DFT results

Formula	Symmetry	Case	Theory	Remark	Result
LaCrCl₂F₄	I4/mmm	-	DFT-PBEsol	-	directional harmonic mean hole mass ⟨1/mh*⟩⁻¹ 7.858 mₑ; highest Γ-point phonon frequency of the simulation cell 573.6 cm^-1; largest atomic spin magnetic moment 2.470 Bohr magnetons
Cs6TeSO8F2	F-43m	-	vdW-DF3-opt1	doubtful	directional harmonic mean hole mass ⟨1/mh*⟩⁻¹ 4.210 mₑ
PbSbO₂I	P2₁/m	-	PBEsol+D3(BJ)	-	directional harmonic mean hole mass ⟨1/mh*⟩⁻¹ 1.140 mₑ
Cd₄ZnS₃Se₂	Cm	-	r2SCAN+SOC	-	directional harmonic mean hole mass ⟨1/mh*⟩⁻¹ 0.317 mₑ
CdZn₂STeSe	Cm	-	mTASK	-	directional harmonic mean hole mass ⟨1/mh*⟩⁻¹ 0.344 mₑ
ZrTiNi₂InSb	Fdd2	-	HSEsol	-	directional harmonic mean hole mass ⟨1/mh*⟩⁻¹ 0.709 mₑ
FrCuO₂	Cmcm	-	DFT-r2SCAN	doubtful	directional harmonic mean hole mass ⟨1/mh*⟩⁻¹ 3.425 mₑ
K2PdCdHgCl8	Cm	-	DFT-r2SCAN	doubtful	directional harmonic mean hole mass ⟨1/mh*⟩⁻¹ 4.335 mₑ
WSTe	Pm	2D sheet, 1 monolayer	rVV10	-	directional harmonic mean hole mass ⟨1/mh*⟩⁻¹ 0.456 mₑ
TiWO₅	Cm	-	MS0	-	directional harmonic mean hole mass ⟨1/mh*⟩⁻¹ 2.335 mₑ
HfSn₂S₄Se₂	C2/m	2D sheet, 1 monolayer	BEEF-vdW	-	directional harmonic mean hole mass ⟨1/mh*⟩⁻¹ 0.248 mₑ
Cd₂HfTiO₆	R3	-	WC	doubtful	directional harmonic mean hole mass ⟨1/mh*⟩⁻¹ 1.336 mₑ
Cs₂MgSn	Cmcm	-	DFT-r2SCAN	doubtful	directional harmonic mean hole mass ⟨1/mh*⟩⁻¹ 0.995 mₑ
PbGeTeO₆	P312	-	DFT (LDA)	-	directional harmonic mean hole mass ⟨1/mh*⟩⁻¹ 0.649 mₑ
Sr4SeTe3	Cmmm	-	HLE17	-	directional harmonic mean hole mass ⟨1/mh*⟩⁻¹ 0.509 mₑ
RbLiH₂Cl₄	I222	-	PBEsol+D3	-	directional harmonic mean hole mass ⟨1/mh*⟩⁻¹ 1.642 mₑ; Hill-averaged shear modulus GH 6.80 GPa; Young's modulus E in the Hill approximation 18.01 GPa; Hill-averaged Poisson ratio 0.323; longitudinal wave velocity of the polycrystalline aggregate 3.397 km s⁻¹; transverse elastic wave velocity in the polycrystal 1.737 km s⁻¹
Sr₃SiS	Imma	-	DFT-r2SCAN	-	directional harmonic mean hole mass ⟨1/mh*⟩⁻¹ 1.304 mₑ; Hill-averaged shear modulus GH 14.75 GPa; Young's modulus E in the Hill approximation 38.65 GPa; Hill-averaged Poisson ratio 0.310; longitudinal wave velocity of the polycrystalline aggregate 4.140 km s⁻¹; transverse elastic wave velocity in the polycrystal 2.171 km s⁻¹
TaGaOCl4	C2	sheet, 3 layers	DFT-r2SCAN	-	directional harmonic mean hole mass ⟨1/mh*⟩⁻¹ 0.652 mₑ
CaAlGeO₄F	C2/c	-	DFT-r2SCAN	-	directional harmonic mean hole mass ⟨1/mh*⟩⁻¹ 2.453 mₑ; Hill-averaged shear modulus GH 64.29 GPa; Young's modulus E in the Hill approximation 164.5 GPa; Hill-averaged Poisson ratio 0.280; longitudinal wave velocity of the polycrystalline aggregate 7.199 km s⁻¹; transverse elastic wave velocity in the polycrystal 3.982 km s⁻¹
Cu₄ZnCdGe₂S₄Te₄	P1	-	DFT-r2SCAN	-	directional harmonic mean hole mass ⟨1/mh*⟩⁻¹ 0.287 mₑ; median energy of optical excitations 3.559 eV; excess enthalpy over a mechanical mixture of C2 Cu₂CdGeS₂Te₂ and C2 Cu₂ZnGeS₂Te₂ 4.130 meV per atom
ordered Sr₀.₂Ca₀.₈O	C2/m	-	DFT-PBEsol	-	directional harmonic mean hole mass ⟨1/mh*⟩⁻¹ 0.825 mₑ; Hill-averaged shear modulus GH 73.68 GPa; Young's modulus E in the Hill approximation 180.4 GPa; Hill-averaged Poisson ratio 0.224; longitudinal wave velocity of the polycrystalline aggregate 7.354 km s⁻¹
Al₅NP₃As	Imm2	-	DFT-r2SCAN	doubtful	directional harmonic mean hole mass ⟨1/mh*⟩⁻¹ 0.421 mₑ
Al₂SnSi₃O₁₁	P1	-	r2SCAN+D3(BJ)	doubtful	directional harmonic mean hole mass ⟨1/mh*⟩⁻¹ 3.769 mₑ
Sc₅Ga₂N₇	C2/m	-	DFT (LDA)	-	directional harmonic mean hole mass ⟨1/mh*⟩⁻¹ 0.428 mₑ
ordered MgSe₀.₅Te₀.₅	R3̄m	-	TASK	-	directional harmonic mean hole mass ⟨1/mh*⟩⁻¹ 0.379 mₑ
Cs2KCr3Te6	C2/m	-	rMS-RPBEl	-	directional harmonic mean hole mass ⟨1/mh*⟩⁻¹ 0.402 mₑ; largest atomic spin magnetic moment 3.312 Bohr magnetons; excess enthalpy over a mechanical mixture of R3̄m CsCrTe₂ and R3̄m KCrTe₂ 6.778 meV per atom
Sn2Se3	Pnma	-	DFT-r2SCAN	-	directional harmonic mean hole mass ⟨1/mh*⟩⁻¹ 0.616 mₑ
RbVN₂	I4̄2d	-	DFT-PBEsol	-	directional harmonic mean hole mass ⟨1/mh*⟩⁻¹ 0.409 mₑ
rosiaite-type CaSb₂O₆	-	-	DFT (LDA)	doubtful	directional harmonic mean hole mass ⟨1/mh*⟩⁻¹ 2.961 mₑ
CuNbO₃	P2₁/c	-	DFT-PBEsol	doubtful	directional harmonic mean hole mass ⟨1/mh*⟩⁻¹ 2.563 mₑ
Cs₃K₂LiBi₂	R3̄m	-	DFT-r2SCAN	doubtful	directional harmonic mean hole mass ⟨1/mh*⟩⁻¹ 1.566 mₑ
K₃Rb₂AuO₂Te	P4̄m2	-	DFT-PBEsol	doubtful	directional harmonic mean hole mass ⟨1/mh*⟩⁻¹ 1.853 mₑ